Calculated properties

revTPSS gives the rock-salt lead selenide (110) surface [Fm3̄m] (6.6 Å film) (remark: doubtful: it includes the strain energy of another functional's geometry) a surface energy γ of 0.58 J m⁻².
rSCAN predicts that the (001) surface of Li2PtF6 [P42/mnm] (4.6 Å film) (remark: doubtful: it includes the strain energy of another functional's geometry) has a surface energy γ of 0.40 J m⁻².
GGA-PBE predicts that the rock-salt cadmium oxide (001) surface (16.7 Å film) has a surface energy γ of 0.55 J m⁻². When CdO (Fm-3m) is measured, the mean surface energy is 0.5 J/m² (rough surface enthalpy from heat of dissolution of powder, heat of solution calorimetry).
SevenNet-l3i5 (machine-learned potential) gives the Si₂CGe (112̄0) surface [R3m] (3.4 Å film) a surface energy γ of 0.83 J m⁻².
PET-OMat-S (machine-learned potential) predicts that the AlBNP (010) surface [Cm] (4.6 Å film) has a surface energy γ of 0.91 J m⁻².
GGA-PBE predicts that the ordered LiTa₀.₅Nb₀.₅O₃ (010) surface [Amm2] (9.8 Å film) (remark: doubtful: it includes the strain energy of another functional's geometry) has a surface energy γ of 0.23 J m⁻².
GGA-PBEsol gives the (110) surface plane of tungsten aluminum arsenide (WAlAs) [I4mm] (11.6 Å film) a surface energy γ of 2.02 J m⁻².
LDA gives the (11-20) surface of AlInN2 [R-3m] (7.6 Å film) a surface energy γ of 2.22 J m⁻².
r²SCAN predicts that the ordered Cd₀.₅Zn₀.₅S (112̄0) surface [R3m] (9.9 Å film) has a surface energy γ of 0.43 J m⁻².
PET-OMAD-S (machine-learned potential) predicts that the lanthanum hexaboride (111) surface [Pm3̄m] (4.8 Å film) has a surface energy γ of 1.58 J m⁻².
r²SCAN predicts that the (112̄0) surface plane of magnesium mercury sulfide (MgHg₂S₃) [P3m1] (6.2 Å film) has a surface energy γ of 0.40 J m⁻².
PET-OMat-S (machine-learned potential) predicts that the body-centered cubic niobium (111) surface (12.3 Å film) has a surface energy γ of 2.24 J m⁻². Experimentally, Nb (Im-3m) has a mean surface energy of 2.1 J/m² (high temperature, near melting point).